Calculated properties

Compound, Space group, System, Theory, Remark, Cell spin magnetic moment [μB], Maximum spin magnetic moment on a single atom [μB]
TiIn7As5Sb3, No. 8, closely spaced impurity pair, r2SCAN+D3(BJ), -, 1.926, 0.847
Mn4ZnGaC2, No. 187, "neutral Mn_Ga, calculated in a cell of 32 atoms", rev-vdW-DF2, doubtful: the result may owe much to the strain of another method's geometry, 35.2, 3.428